Simulation summary

Compound & System & Theory & Remark & ¹⁷O quadrupole coupling C_Q (eQV_zz/h) [MHz] \\
\hline
non-crystalline InGaZnO4 formed by cooling at 270 kelvin per picosecond & O atom (bonded to 2 In and 2 Zn; 2.64 Å from the defect) at interstitial H (charge +1; as a hydroxyl; nearest metals Ga at 2.4 Å, Zn at 2.5 Å, Zn at 2.6 Å, In at 2.9 Å and Zn at 2.9 Å) & LAK on r²SCAN geometries & such values missed their lab check; a learned potential made the glass; includes a lasting rearrangement of the glass & 1.95 \\